First-principles data

Within r²SCAN, the (001) facet of tetragonal SnRuSc [I4/mmm] is found to have an electron work function of 4.02 eV.
The (202̄1) facet of trigonal Ta₆CN₂ [P3̄1m] was studied in r²SCAN, where its electron work function equals 3.55 eV.
The (101̄1) facet of C40 TaGe₂ was studied in r²SCAN, where its electron work function equals 4.56 eV.
The (101̄) facet of monoclinic WGeAs [C2/m] was studied in DFT-LDA, where its electron work function equals 4.93 eV.
Within r²SCAN, the (211) facet of cubic PtGe₂ [Fm3̄m] is found to have an electron work function of 4.57 eV.
The (117) facet of orthorhombic Fe₈Tc [Fmmm] was studied in r²SCAN, where its electron work function equals 4.67 eV.
The (110) facet of orthorhombic AlSc₂Si [Amm2] was studied in r²SCAN, where its electron work function equals 4.13 eV.
Within r²SCAN+rVV10, the (112) surface of ZrCoGa5 [P4/mmm] (no spin) is found to have an electron work function of 4.63 eV.
Within r²SCAN, the (041) facet of orthorhombic FeTh₂B₁₀ [Pbam] (spin polarization neglected) is found to have an electron work function of 3.84 eV.
Within r²SCAN, the (311̄) facet of monoclinic Pt₂Co₅ [C2/m] is found to have an electron work function of 5.01 eV.
Within r²SCAN, the (101̄4) facet of hexagonal ZnCaGe [P6₃/mmc] is found to have an electron work function of 3.81 eV.
The (101) facet of orthorhombic Ni₅Ta₂ [Ibam] (spin polarization neglected) was studied in r²SCAN, where its electron work function equals 4.77 eV.
Within r²SCAN, the (010) facet of orthorhombic AlCr₂B₂ [Cmmm] is found to have an electron work function of 4.04 eV.
Within r²SCAN, the (101̄) facet of monoclinic Mo₂Er₂C₃ [C2/m] is found to have an electron work function of 3.55 eV.
Within r²SCAN, the (130) facet of orthorhombic AlNi₃La₃ [Cmcm] (spin polarization neglected) is found to have an electron work function of 2.91 eV.
Within r²SCAN, the (101) facet of orthorhombic GaNbSi [Cmcm] is found to have an electron work function of 4.26 eV.
Within r²SCAN, the (110) facet of cubic Ba [Im3̄m] is found to have an electron work function of 2.38 eV. In the lab, Ba (Im-3m) shows a work function of 2.48 eV (polycrystal, photoelectric).
Within r²SCAN, the (0001) facet of rhombohedral Al₂Li₃ [R3̄m] is found to have an electron work function of 2.81 eV.
The (022̄1) facet of rhombohedral Cu₃PdMg₂ [R3̄m] was studied in r²SCAN, where its electron work function equals 4.07 eV.
The (20-3) surface of Zr9C4O2 [C2/m] was studied in r²SCAN, where its electron work function equals 3.63 eV.
The (210) facet of orthorhombic NiZrAs [Pnma] (spin polarization neglected) was studied in r²SCAN, where its electron work function equals 3.91 eV.
Within r²SCAN, the (211) surface of Co2B [I4/mcm] is found to have an electron work function of 4.95 eV.
The (210) surface of Nb [Pm-3n] was studied in r²SCAN, where its electron work function equals 3.90 eV. Experiment gives Nb (Im-3m) a work function of 4.02 eV (one particular crystal face).
Within r²SCAN, the (011̄5) facet of rhombohedral Cd₂Rh₃Ni [R3̄m] (spin polarization neglected) is found to have an electron work function of 4.60 eV.